{"compound": "FeAl3O6", "space_group": "R3", "system": "temperature: 300", "method": "Boltzmann equation in r2SCAN+U", "average phonon linewidth-to-frequency ratio at room temperature from the Boltzmann transport equation with r2SCAN+U [%]": 1.02, "relative contribution of phonon coherences to the lattice thermal conductivity at room temperature (BTE, r2SCAN+U) [%]": 2.43}
{"compound": "chromium sesquioxide", "space_group": "Immm", "system": "temperature: 300, grain: 20", "method": "Boltzmann equation in r2SCAN+U", "average phonon linewidth-to-frequency ratio at room temperature from the Boltzmann transport equation with r2SCAN+U [%]": 0.49, "relative contribution of phonon coherences to the lattice thermal conductivity at room temperature (BTE, r2SCAN+U) [%]": 0.31}
{"compound": "MgNiO2", "space_group": "P42/mmc", "method": "Boltzmann equation in r2SCAN+U", "average phonon linewidth-to-frequency ratio at room temperature from the Boltzmann transport equation with r2SCAN+U [%]": 1.01}
{"compound": "Ni2Ge3O8", "space_group": "R-3m", "system": "temperature: 300", "method": "Boltzmann equation in r2SCAN+U", "average phonon linewidth-to-frequency ratio at room temperature from the Boltzmann transport equation with r2SCAN+U [%]": 1.60, "relative contribution of phonon coherences to the lattice thermal conductivity at room temperature (BTE, r2SCAN+U) [%]": 2.87}